Calculated properties

derived from HSE06, and from a hydrogen-like model (on r2SCAN+rVV10's band mass), and from the study of a defect (r2SCAN+rVV10, against HSE06's band edges) run on Ca5Sn2As6 in No. 55, carbon substitutional on arsenic (C(As)) finished: ionized C impurity formation energy for EF at the top of the valence band = 3.08 eV